{"compound": "K₃Ag₂F₇", "space_group": "Ccce, orthorhombic", "system": "(001) surface plane, top layer 2 F, then K₃Ag₂F₃", "method": "DFT-r2SCAN", "tensile surface stress averaged over directions [N/m]": 0.5}